(0001) face of ruthenium with 25% of its hcp hollows filled by oxygen in a 2×2 superstructure, surface Ru atom (bonded to O and 9 Ru, and to O of the adsorbate; 1.1 Å below the adsorbate-free surface's top heavy atom) beside intact adsorbed Si(OEt)4, surface concentration Γ = 0.99 nm⁻²; r²SCAN on r²SCAN+rVV10 geometries; Bader charge on Ru in the ground state: 0.32 e; QTAIM charge of Ru in the presence of the core hole, including the hole's charge: 0.01 e
RuAl(110) (clean surface), surface Ru atom (bonded to H, 6 Al and 4 Ru; level with the adsorbate-free surface's top heavy atom; one of 2 alike) beside reacted Ru(EtCp)2 (split into C14H17Ru (on Al and Ru) and H (on Ru)), surface concentration Γ = 1.00 nm⁻²; r²SCAN on r²SCAN+rVV10 geometries (remark: other products may be lower); Bader charge on Ru in the ground state: -1.64 e; QTAIM charge of Ru in the presence of the core hole, including the hole's charge: -1.50 e